Calculated properties

r²SCAN run on ZrFeZn2 (Cmcm) finished: Zr 4d PDOS at E_F (states/eV/Zr atom) = 1.19, Fe 3d PDOS at E_F (states/eV/Fe atom) = 0.76, Zn 3d PDOS at E_F (states/eV/Zn atom) = 0.017